Calculated properties

compound  space group  case  method  remark  result
an intermediate of the gas-phase reaction RuCp2 + SiF(OSiH3)3 → RuCpF + Si(OSiH3)3(cyclo[CHCHCHCHCH])  -  singlet, with both the old and the new bonds; second reactant: a molecular model of a fluoride; surface modeled: silica  r²SCAN-D4//ωB97X-D3(BJ)  not checked against measurements  enthalpy at 298 K relative to the separated reactants 209.6 kJ/mol
MoPt2  Immm  -  PBEsol  not checked against measurements; the lattice has imaginary phonons at 295 K in one or more functionals  ballistic conductance per area (across the (111) plane) 1.08 ×10¹⁵ S/m²; ballistic conductance per area (mean over all planes) 0.908 ×10¹⁵ S/m²
B2H6 on hydroxylated m-HfO2(-111) (2.3 terminal OH, 2.3 bridging OH, 2.3 H2O per nm²)  -  molecular adsorption, coverage 0.76 nm⁻²  HSE06-D3//r²SCAN+rVV10  not checked against measurements  adsorption energy (negative if bound) -0.50 eV
bare Mo(110) substrate  -  ordered monolayer of the thiol C11H24OS (R-SH → RS* + ½ H2, R = 11-hydroxyundecyl), grafting density 4.77 molecules/nm², 1 per simulation cell  optB88-vdW on rev-vdW-DF2 geometries  not checked against measurements; noisy by about 0.05 eV  work function of the uncoated surface 4.85 eV